crystal, space group, theory, remark, energy of mixing from Hf3PAs and Zr3PAs in the Cmcm structure [meV/atom]
monoclinic Zr3Hf3P2As2, "Cm, no. 8", r2SCAN+D3(BJ)+SOC, doubtful: it includes the strain energy of another functional's geometry, 1.177